Computed values

HNiS₂ [Pmn2₁] | DFT-LDA (remark: doubtful: it includes the strain energy of another functional's geometry) | formation enthalpy -0.40 eV/atom
Ba₃Ga₂Ge₂ [Immm], on the lattice of Ba3Al2Ge2 | GGA-PBEsol | ⟨dNN⟩ 2.937 Å | mean distance between the gallium site and the 3 closest atoms 2.546 Å